First-principles data

silver scandium gallium selenide (Ag2ScGaSe4) (space group I-4); DFT-PBEsol; E_f: -0.66 eV atom⁻¹
Sn2Ge3SeTe4 (space group R3m); DFT (LDA) (remark: doubtful: it includes the strain energy of another functional's geometry); E_f: -0.18 eV atom⁻¹